Calculated properties

| crystal | system | theory | remark | result |
|---|---|---|---|---|
| amorphous InGaZnO4 generated with a cooling rate of 3 K/ps | Ga atom (bonded to 4 O; 3.96 Å from the defect) at an O vacancy (charge 0; the missing O was bonded to 3 In and 1 Zn; nearest metals Zn at 1.7 Å, In at 1.8 Å, In at 2.6 Å, In at 3.1 Å and In at 3.3 Å) | LAK on r2SCAN geometries | such values missed their lab check; a learned potential made the glass | C_Q(⁷¹Ga) -14.3 MHz |
| amorphous In-Ga-Zn oxide (In:Ga:Zn = 4:1:1) | Ga atom (bonded to 4 O; to 5 O without the defect; 3.68 Å from the defect) at an O vacancy holding one H (charge -1; as H on metal; the missing O was bonded to 3 In and 1 Ga; nearest metals In at 2.2 Å, In at 2.2 Å, Ga at 2.6 Å, In at 2.9 Å and In at 3.0 Å) | LAK on r2SCAN geometries | such values missed their lab check; a learned potential made the glass; metals trap two of the electrons, and in HSE06 such forms are almost never as stable as charge +1; includes a lasting rearrangement of the glass | C_Q(⁷¹Ga) -14.5 MHz |
| amorphous In-Ga-Zn oxide (In:Ga:Zn = 1:3:2) | Ga atom (bonded to 4 O; 3.27 Å from the defect) at an O vacancy (charge +2; the missing O was bonded to 1 In, 1 Ga and 1 Zn; nearest metals Zn at 2.4 Å, In at 2.9 Å, Ga at 3.2 Å, Ga at 3.3 Å and Ga at 3.4 Å) | r2SCAN | such values missed their lab check; a learned potential made the glass | C_Q(⁷¹Ga) 23.3 MHz; ηQ 0.36 |
| amorphous In-Ga-Zn-O (In:Ga:Zn = 2:2:1) | Ga atom (bonded to 5 O at 1.82 to 2.02 Å), pristine, quenched model 5 | HSE06 on r2SCAN geometries | such values missed their lab check; a learned potential made the glass | C_Q(⁷¹Ga) -9.5 MHz |